At the PBEsol level, Cs2CoCl5F (I4mm) shows a total magnetic moment per atom of 0.11 μ_B/atom.
At the PBEsol level, the manganese nickel arsenide Mn3NiAs (P-4m2) (remark: doubtful) shows a total magnetic moment per atom of 0.00 μ_B/atom.